Calculated properties

According to DFT (PBEsol), Be₂STe (I4̄2d) has a lowest Γ-point phonon frequency excluding acoustic modes (imaginary reported as negative) of 119.7 cm⁻¹.
According to DFT (PBEsol), Sc₃Ru₂Ga (P4/mmm) (+2% biaxial strain parallel to (001)) has a density of states N(E) averaged over approximately E_F ± 0.2 eV of 0.496 states/eV per atom, a ΔE vs. the undeformed cell of 8.538 meV/atom and a mean in-plane normal stress in the tension-positive convention of 3.793 GPa.
According to hybrid DFT (HSE06), CoWP₂ (P6₃/mmc) has a ΔH_f of -0.48 eV per atom.
At the DFT (r2SCAN) level, Y₈Fe₂InGa₅ (I4/mmm) shows a density of states N(E) averaged over approximately E_F ± 0.4 eV of 0.696 states/eV per atom, an electron spin polarization in an energy window around E_F of -27.44 % and a highest spin moment of any atom of 2.705 μ_B.
At the DFT (PBEsol) level, Ti₂WPt₃ (P3m1) (under 3 GPa) shows a volume change of -1.270 %.
At the DFT (r2SCAN) level, RbSc₅Te₈ (C2/m) (+1% [100] uniaxial strain) shows a computed band gap of 0.68 eV.
At the DFT (r2SCAN) level, KCuH₃ (I4/mmm) (in the KAuH₃ lattice) shows a G_H of 9.50 GPa, a Hill Young's modulus E_H of 19.80 GPa, an elastic stiffness constant C11 of 18.74 GPa, an elastic stiffness constant C12 of -2.98 GPa, an elastic stiffness constant C13 of 2.92 GPa and an elastic stiffness constant C33 of 24.04 GPa.
At the PET-MAD-S 1.6 (machine-learned potential) level, Sr₂PdGa₃ (P6̄m2) shows a ΔH_f of -0.68 eV per atom.
At the DFT (PBEsol) level, YPt₃Ge (P4mm) shows an elastic stiffness constant C33 of 211.0 GPa, an elastic stiffness constant C44 of 34.40 GPa, a Poisson's ratio (Voigt–Reuss–Hill average) of 0.329, a longitudinal sound velocity v_l (polycrystalline) of 3.916 km s⁻¹, an isotropic aggregate V_S of 1.979 km s⁻¹ and a Debye temperature from elastic wave velocities of 250.6 K.
According to DFT (LDA), TiRu₃ (Imm2) has a density of states N(E) averaged over approximately E_F ± 0.2 eV of 0.979 states/eV per atom and an average Fermi velocity of 3.644 10⁵ m/s.
According to hybrid DFT (HSE06), rhombohedral barium bismuth oxide (R3̄) (-2% [0001] uniaxial strain) has a computed minimum direct energy gap of 2.084 eV, a ΔE vs. the undeformed cell of 3.074 meV/atom and a tension-positive uniaxial stress of -2.740 GPa.
According to hybrid DFT (HSE06), Ba₄Ta₂O₉ (P6₃/m) (-2.4% [11̄00] uniaxial strain) has a computed minimum direct energy gap of 5.564 eV.
According to DFT (PBEsol), Sn₄Si₉C (Cm) (+1.6% [001] uniaxial strain) has a V/N of 21.5 Å3/atom.
At the DFT (r2SCAN) level, RbMgCrI₆ (P312) shows a highest spin moment of any atom of 3.201 μ_B.
According to LDA (VWN), Mn₂IrIn (F4̄3m) (in the Mn₂CoIn lattice) has a computed band gap of 0.00 eV.
According to DFT (PBEsol), silicon(IV) oxide (SiO₂) (C2/m) has a unit cell dimension a of 12.92 Å, a b-axis length of 2.683 Å, a unit-cell parameter c of 4.283 Å, a density of 4.035 g/cc, a mean nearest-neighbor separation of 1.776 Å and a lattice parameter β (conventional cell) of 92.33 deg. Measurements on SiO2 (hexagonal) find a density of 2650 kg/m³ (298 K).